Ti(CH3CH(CH3)O)2 adsorbed on Si/Ti-terminated C54-TiSi2(131) (axes a < b < c) by rev-vdW-DF2 → shortest adsorbate-to-substrate Ti–Si bond distance 2.52 Å, nearest-neighbour distance from adsorbate Ti to surface Ti 2.87 Å, shortest adsorbate-to-substrate O–Ti bond distance 2.02 Å, length of the C–C bond in the adsorbed state 1.52 Å, maximum Ti–O bond distance in the adsorbate 1.99 Å, internal C-O bond length of the adsorbate 1.45 Å